Calculated properties

At the r²SCAN+U level, Al₄V₂O₉ [#165] shows an average net Bader charge per Al atom of 2.59 e, an average net Bader charge per V atom of 1.95 e and an average net Bader charge per O atom of -1.58 e.
At the r²SCAN+rVV10 level, SbPOF₈ [#14] shows an average net Bader charge per Sb atom of 3.40 e, an average net Bader charge per P atom of 3.99 e, an average net Bader charge per O atom of -1.49 e and an average net Bader charge per F atom of -0.74 e.